First-principles data

With MGGAC, we obtain for CsLiTlBi (R3m) a hole mass (harmonic mean over directions) of 0.429 m_e.
With r2SCAN, we obtain for AgC2N3 (Cmcm) (uniaxial strain ε = -1% along [001]) (remark: doubtful) a hole mass (harmonic mean over directions) of 1.110 m_e.
Calculations on C6H4ClNO (P21) (-2% biaxial strain in the (100) plane) with r2SCAN+D3(BJ) (remark: doubtful) yield a hole mass (harmonic mean over directions) of 2.723 m_e.
With PBEsol, we obtain for ScHfNO2 (I2_12_12_1) ((001)-plane biaxial strain: +1%) a hole mass (harmonic mean over directions) of 0.953 m_e, an energy relative to the unstrained cell of 2.934 meV/atom and a mean in-plane stress, positive in tension of 4.104 GPa.
With PBEsol, we obtain for CdAl2O4 (Imma) ((001)-plane biaxial strain: +1.5%) a hole mass (harmonic mean over directions) of 1.091 m_e, an energy relative to the unstrained cell of 3.653 meV/atom and a mean in-plane stress, positive in tension of 3.604 GPa.
With r2SCAN-L, we obtain for SrZnTi2N4 (P4mm) (remark: doubtful: the gap is so narrow that the bands may be inverted) a hole mass (harmonic mean over directions) of 0.423 m_e.
With SCAN, we obtain for CsSbF4 (C2) (using the CsAsF4 cell parameters) (remark: doubtful) a hole mass (harmonic mean over directions) of 3.881 m_e.
With rev-vdW-DF2, we obtain for Ga8Te5Se3 (Pm) (Pm ordering, 36% unlike pairs) (remark: doubtful: the gap is so narrow that the bands may be inverted) a hole mass (harmonic mean over directions) of 0.191 m_e.
With LDA, we obtain for CO2 (P4_2/mnm) (remark: doubtful) a hole mass (harmonic mean over directions) of 2.801 m_e.
With HLE17, we obtain for ZrSi4C5 (P3m1) a hole mass (harmonic mean over directions) of 0.574 m_e.
Calculations on kyanite (Al2SiO5) (P-1) (uniaxial strain ε = +1.5% along [010]) with r2SCAN yield a hole mass (harmonic mean over directions) of 2.613 m_e, an energy relative to the unstrained cell of 1.975 meV/atom and a uniaxial stress, positive in tension of 4.928 GPa.
With PBEsol, we obtain for CdGa4P4Se (R3m) a hole mass (harmonic mean over directions) of 0.225 m_e.
Calculations on NaAg2InCl6 (R3) with optB88-vdW yield a hole mass (harmonic mean over directions) of 3.127 m_e.
Calculations on Na2InBiCl6 (R3) (using the Na2InBiBr6 cell parameters) with r2SCAN yield a hole mass (harmonic mean over directions) of 1.052 m_e.
Calculations on Pb2Y2ZnW2O12 (R-3) ((0001)-plane biaxial strain: +1%) with TASK yield a hole mass (harmonic mean over directions) of 1.003 m_e.
With EV93, we obtain for C6H22Br4N2Sn (P-1) (at 1 GPa) a hole mass (harmonic mean over directions) of 2.821 m_e.